{"compound": "BiSbTe3", "system": "ultrathin sheet, ε_biax = +1.5% in plane", "method": "PET-OMAD-S+D3(BJ) (machine-learned potential)", "remark": "without LO-TO splitting", "highest Γ-point phonon frequency [1/cm]": 174}